DFT results

A Li-for-Zn substitution next to the F interstitial in InGaZnO₄ (P2/m) (ordered cation arrangement, most stable geometry at each charge q) was studied in HSE06 hybrid DFT (remark: the supercell may bias an open shell's anisotropy; not checked against measurements), where its rate of change of the formation energy with equibiaxial tensile strain in (001), charge -1, Fermi level at the top of the valence band equals -222 meV/% and its slope of defect formation energy vs. tensile strain, uniaxial stress along [100], charge -1, Fermi level at the valence band edge equals -65 meV/%.
Within DD-r²SCAN, a F-for-O substitution next to an O-site vacancy in monoclinic HfO₂ (P2₁/c) (energetically preferred configuration in each charge state) (remark: the pair may not be bound; the supercell may bias an open shell's anisotropy; not checked against measurements) is found to have a rate of change of the formation energy with equibiaxial tensile strain in (001), charge +2, Fermi level at the top of the valence band of 48 meV/% and a slope of defect formation energy vs. tensile strain, uniaxial stress along [100], charge +2, Fermi level at the valence band edge of 80 meV/%.
Within DD-r²SCAN, a Cr-for-Mg substitution in MgO (energetically preferred configuration in each charge state) (remark: the supercell may bias an open shell's anisotropy; not checked against measurements) is found to have a rate of change of the formation energy with equibiaxial tensile strain in (001), charge +1, Fermi level at the top of the valence band of 11 meV/% and a slope of defect formation energy vs. tensile strain, uniaxial stress along [110], charge +1, Fermi level at the valence band edge of 5 meV/%.
Within DD-r²SCAN, a N-for-O substitution next to an Al-site vacancy in alpha-Al₂O₃ (R3̄c) (energetically preferred configuration in each charge state) (remark: the supercell may bias an open shell's anisotropy; not checked against measurements) is found to have a rate of change of the formation energy with equibiaxial tensile strain in (001), charge -1, Fermi level at the top of the valence band of -211 meV/%, a dE_f/dε for uniaxial stress ∥ [100] (ε > 0 in tension, q = -1, E_F = E_VBM, min. over orientations) of -109 meV/% and a max ∂E_form/∂ε for [100] uniaxial stress, tension positive, maximum taken over orientations, charge state q = -1, ε_F = VBM of -12 meV/%.
Mg on Hf's site in HfZrO4 (Pc) (an ordered alloy, in its lowest form at each charge) was studied in r2SCAN meta-GGA (remark: the supercell may bias an open shell's anisotropy; not checked against measurements), where its rate of change of the formation energy with equibiaxial tensile strain in (001), charge -1, Fermi level at the top of the valence band equals 31 meV/% and its slope of defect formation energy vs. tensile strain, uniaxial stress along [100], charge -1, Fermi level at the valence band edge equals 46 meV/%.
An Y-for-La substitution in hexagonal La₂O₃ (energetically preferred configuration in each charge state) was studied in HSEsol (remark: the supercell may bias an open shell's anisotropy; not checked against measurements), where its rate of change of the formation energy with equibiaxial tensile strain in (001), charge -1, Fermi level at the top of the valence band equals 16 meV/%, its dE_f/dε for uniaxial stress ∥ [100] (ε > 0 in tension, q = -1, E_F = E_VBM, min. over orientations) equals -5 meV/% and its max ∂E_form/∂ε for [100] uniaxial stress, tension positive, maximum taken over orientations, charge state q = -1, ε_F = VBM equals 7 meV/%.
Cr on Zr's site in monoclinic ZrO2 (P21/c) (in its lowest form at each charge) was studied in HSE06 hybrid DFT (remark: the supercell may bias an open shell's anisotropy; not checked against measurements), where its dE_f/dε for biaxial strain in the (001) plane, tension positive, q = 0 equals 185 meV/% and its ∂E_form/∂ε for [100] uniaxial loading with free lateral relaxation, tensile strain positive, charge 0 equals 33 meV/%.
A C-for-O substitution next to a Mg-for-Ga substitution in β-Ga₂O₃ (C2/m) (energetically preferred configuration in each charge state) was studied in HSE06 hybrid DFT (remark: the supercell may bias an open shell's anisotropy; not checked against measurements), where its dE_f/dε for biaxial strain in the (001) plane, tension positive, q = 0 equals -58 meV/% and its ∂E_form/∂ε for [100] uniaxial loading with free lateral relaxation, tensile strain positive, charge 0 equals 30 meV/%.
A Mg-for-Si substitution next to an O-site vacancy in α-quartz SiO₂ (P3₂21) (energetically preferred configuration in each charge state) was studied in HSE06 hybrid DFT (remark: the supercell may bias an open shell's anisotropy; not checked against measurements), where its rate of change of the formation energy with equibiaxial tensile strain in (001), charge -1, Fermi level at the top of the valence band equals -92 meV/%, its dE_f/dε for uniaxial stress ∥ [100] (ε > 0 in tension, q = -1, E_F = E_VBM, min. over orientations) equals -68 meV/% and its max ∂E_form/∂ε for [100] uniaxial stress, tension positive, maximum taken over orientations, charge state q = -1, ε_F = VBM equals -7 meV/%.
A F-for-O substitution next to a N-for-O substitution in cubic Y₂O₃ (Ia3̄) (energetically preferred configuration in each charge state) was studied in HSE06 hybrid DFT (remark: the pair may not be bound; the supercell may bias an open shell's anisotropy; not checked against measurements), where its lowest (most negative or least positive) strain derivative of the formation energy among defect orientations, (001) biaxial tension, charge state +3, Fermi level at the valence band maximum equals -129 meV/%, its maximum dE_f/dε over defect orientations for biaxial tensile strain in the (001) plane, q = +3, E_F at the VBM equals 25 meV/%, its dE_f/dε for uniaxial stress ∥ [110] (ε > 0 in tension, q = +3, E_F = E_VBM, min. over orientations) equals -64 meV/% and its max ∂E_form/∂ε for [110] uniaxial stress, tension positive, maximum taken over orientations, charge state q = +3, ε_F = VBM equals 42 meV/%.
Within HSEsol, the H interstitial next to the H interstitial in cuprite Cu₂O (energetically preferred configuration in each charge state) (remark: the supercell may bias an open shell's anisotropy; not checked against measurements) is found to have a lowest (most negative or least positive) strain derivative of the formation energy among defect orientations, (001) biaxial tension, charge state +1, Fermi level at the valence band maximum of -44 meV/%, a maximum dE_f/dε over defect orientations for biaxial tensile strain in the (001) plane, q = +1, E_F at the VBM of 0 meV/%, a dE_f/dε for uniaxial stress ∥ [110] (ε > 0 in tension, q = +1, E_F = E_VBM, min. over orientations) of -22 meV/% and a max ∂E_form/∂ε for [110] uniaxial stress, tension positive, maximum taken over orientations, charge state q = +1, ε_F = VBM of 9 meV/%.
Within r2SCAN meta-GGA, the C interstitial in beta-Si₃N₄ (P6₃/m) (energetically preferred configuration in each charge state) (remark: the supercell may bias an open shell's anisotropy; not checked against measurements) is found to have a dE_f/dε for biaxial strain in the (001) plane, tension positive, q = 0 of -127 meV/%, a dE_f/dε for uniaxial stress ∥ [100] (ε > 0 in tension, q = 0, min. over orientations) of -90 meV/% and a strain derivative of the defect formation energy for uniaxial stress along [100] (tensile strain positive), charge state 0, maximum over defect orientations of 21 meV/%.